Calculated properties

At the r2SCAN level, an In vacancy with added H near the interface of amorphous HfO2 on amorphous In2O3 (3.0 Å into the amorphous In2O3 from interface 1) (remark: one site in one model; the glass itself may hold the carrier; includes a wider rearrangement of the stack; the same calculation in HSE06 missed its lab check) shows a +4/-1 trap level above the valence band edge of amorphous In2O3 of 0.15 eV and a -1/-2 trap level above the valence band edge of amorphous In2O3 of 0.64 eV.